Calculated properties

HSE06 run on Ge4H, 2D sheet, chlorine replacing the outermost hydrogen finished: CBM depth below vacuum = 5.34 eV
PBE run on galena (PbS) (Fm-3m), (001) surface, 14.9 Å film finished: CBM depth below vacuum = 3.46 eV [expt.: PbS (Fm-3m): electron affinity 4.6 eV (300 K)]
PBEsol run on AsGa2Sb (No. 156), (11-20)-oriented surface, 6.2 Å thick layer finished: CBM depth below vacuum = 4.59 eV
PBEsol run on Be2BrN2Y (No. 187), (11-20)-oriented surface, 9.4 Å thick layer (remark: doubtful: the cells may differ in a second way, such as a distortion that only some of them made, so their differences needn't come from the stated change) finished: CBM depth below vacuum = 2.69 eV
PBE+D3(BJ) run on quartz (silicon dioxide) (No. 154), (0001)-oriented surface, 5.5 Å thick layer finished: CBM depth below vacuum = 4.65 eV [expt.: SiO2 (amorphous): electron affinity 0.9 eV (298 K)]
HSE06@PBE run on GeO4Sn (No. 119), (100)-oriented surface, 5.9 Å thick layer finished: CBM depth below vacuum = 4.76 eV
PBE run on In2CO (R3m), (11-20) surface, 3.7 Å film finished: CBM depth below vacuum = 4.58 eV
HSE06 run on Hg2MgSTe2 (Imm2), (100) surface, 4.5 Å film finished: CBM depth below vacuum = 3.88 eV
PBE run on AuBiO3 (No. 40), (010)-oriented surface, 19.8 Å thick layer finished: CBM depth below vacuum = 4.63 eV
PBE+D3 run on Al2AsBi (No. 156), (11-20)-oriented surface, 12.8 Å thick layer finished: CBM depth below vacuum = 3.77 eV
LDA run on CdZnTe2 (P3m1), (11-20) surface, 11.0 Å film finished: CBM depth below vacuum = 3.89 eV
PBEsol run on titania(B), (001)-oriented surface, 18.8 Å thick layer finished: CBM depth below vacuum = 4.44 eV [expt.: TiO2 (phase not stated): electron affinity 4.1 eV (from conduction band minimum versus vacuum)]
r²SCAN run on MoSeTe (No. 186), 2D sheet, 1L (remark: doubtful) finished: CBM depth below vacuum = 3.38 eV
PBEsol run on BaBiLi (No. 187), (11-20)-oriented surface, 9.7 Å thick layer finished: CBM depth below vacuum = 2.64 eV
PBEsol run on ilmenite-type cadmium titanium oxide, (10-11)-oriented surface, 13.0 Å thick layer finished: CBM depth below vacuum = 3.47 eV
PBEsol run on BiSbSe4Sn, 2D sheet (remark: doubtful) finished: CBM depth below vacuum = 5.43 eV
SCAN run on antifluorite dimagnesium germanide (No. 225), (111)-oriented surface, 7.3 Å thick layer finished: CBM depth below vacuum = 2.49 eV
LDA run on MoS4W (No. 59), 2D sheet, 1L finished: CBM depth below vacuum = 4.38 eV
PBE run on BC8 germanium, (110)-oriented surface, slab thickness 7.5 Å, H-passivated finished: CBM depth below vacuum = 4.00 eV
PBEsol run on ferroelectric LN, (11-20)-oriented surface, 10.3 Å thick layer finished: CBM depth below vacuum = 3.88 eV [expt.: LiNbO3 (R3c): electron affinity 1.5 eV]
HSE06 run on GeHgSe2 (No. 31), (100)-oriented surface, 3.9 Å thick layer finished: CBM depth below vacuum = 5.21 eV
PBE run on MgCdZnO3 (Cm), (010) surface, 5.0 Å film finished: CBM depth below vacuum = 3.98 eV
PBEsol+D3 run on CdH4O4Zn (No. 10), 2D sheet, 2 layers thick finished: CBM depth below vacuum = 1.78 eV
PBEsol run on α-GeTe (R3m), (11-20) surface, 8.5 Å film finished: CBM depth below vacuum = 4.16 eV [expt.: GeTe (R3m): electron affinity 4.2 eV (2e+20 carriers per cm³, from Al-Al2O3-GeTe junction, tunnelling)]